DFT results

α-cristobalite SiO2(101) surface with 4.9 single silanol groups per nm², band of the symmetric Si-C stretch of CH3 bonded to Si (mixed with the symmetric Si-O stretch of O bonded to two Si; one mode per cell) at the reacting site before the step O-SiMe3* + SiH2(NEt2)2 → O-SiH2(NEt2)* + SiMe3(NEt2) (earlier: SiMe3(NMe2) binds at O-H and loses NMe2 as HNMe2), 1.6 nm² cell | PBEsol (remark: not checked against measurements; less sure, as it couples to atoms that were held) | IIR per cell (E ⊥ surface) 5.6 km/mol